DFT results

With MACE-MPA-0 (machine-learned potential), we obtain for rutile TiO2 (P42/mnm) a total-energy difference E − E_Pbca of 14.62 meV per atom.